Simulation summary

Task: estimate the PW91 result for AgLi₃ [Fm3̄m, No. 225].
Answer: electronic DOS in a window of about ±0.4 eV centered on the Fermi energy 0.352 states/eV per atom

Task: estimate the GGA-PBEsol result for infinite-layer CaCuO₂.
Answer: electronic DOS in a window of about ±0.4 eV centered on the Fermi energy 0.175 states/eV per atom

Task: estimate the vdW-DF-C09 result for V substituting for Ta in TaWS4 [P-6m2] (1 in 4).
Answer: electronic DOS in a window of about ±0.4 eV centered on the Fermi energy 0.350 states/eV per atom, total spin magnetic moment of the cell 0.008 μ_B and largest local magnetic moment (spin contribution) 0.005 μ_B

Q: What does GGA-PBE give for Hf3Nb3Al2C4 [P-3m1]?
A: The electronic DOS in a window of about ±0.4 eV centered on the Fermi energy is 0.318 states/eV per atom.

Q: What does vdW-DF-cx give for SrPd₂Ge₂ [I4/mmm, No. 139]?
A: The electronic DOS in a window of about ±0.4 eV centered on the Fermi energy is 0.540 states/eV per atom.

Task: estimate the PBE+D3(BJ) result for Sb substituting for Sn (site 2 of 4) in Sn4SiGe5 [Imm2] (12.5% Sb).
Answer: electronic DOS in a window of about ±0.4 eV centered on the Fermi energy 0.181 states/eV per atom

Q: What does GGA-PBEsol give for a neutral Irᵢ center in face-centered cubic Ir (periodic cell with 27 atoms)?
A: The electronic DOS in a window of about ±0.4 eV centered on the Fermi energy is 0.908 states/eV per atom.

Q: What does GGA-PBE give for Rb₄VS₄ [P4̄3m, No. 215] (remark: doubtful)?
A: The electronic DOS in a window of about ±0.4 eV centered on the Fermi energy is 0.326 states/eV per atom and the spin polarisation near the Fermi level is 98.68 %.

Q: What does vdW-DF-cx give for a sheet of Y2BNBr2?
A: The electronic DOS in a window of about ±0.4 eV centered on the Fermi energy is 0.294 states/eV per atom.

Task: estimate the revPBE result for a Sb_In center in LaIn₃ [Pm3̄m, No. 221] (doped with 16.7% antimony).
Answer: electronic DOS in a window of about ±0.4 eV centered on the Fermi energy 0.573 states/eV per atom

Task: estimate the rSCAN result for Nb₃S₂O₂ [Pm, No. 6].
Answer: electronic DOS in a window of about ±0.4 eV centered on the Fermi energy 0.383 states/eV per atom

Q: What does rev-vdW-DF2 give for Ni₄SiGe₃ [Pm, No. 6]?
A: The electronic DOS in a window of about ±0.4 eV centered on the Fermi energy is 0.327 states/eV per atom.

Q: What does SCAN give for CaPb [P4/mmm, No. 123]?
A: The electronic DOS in a window of about ±0.4 eV centered on the Fermi energy is 0.462 states/eV per atom.

Task: estimate the GGA-PBEsol result for rutile VO2 [P42/mnm].
Answer: electronic DOS in a window of about ±0.4 eV centered on the Fermi energy 0.536 states/eV per atom, spin polarisation near the Fermi level 71.58 % and largest local magnetic moment (spin contribution) 0.802 μ_B

Task: estimate the BLYP result for Nb substituting for Mo in W5Mo2 [I4/mmm] (25% Nb).
Answer: electronic DOS in a window of about ±0.4 eV centered on the Fermi energy 0.511 states/eV per atom

Q: What does r²SCAN give for HfWO₅ [Pm, No. 6] (remark: doubtful: the average over energy may be far from the value at the Fermi level itself, and can even change the other way)?
A: The electronic DOS in a window of about ±0.4 eV centered on the Fermi energy is 0.004 states/eV per atom.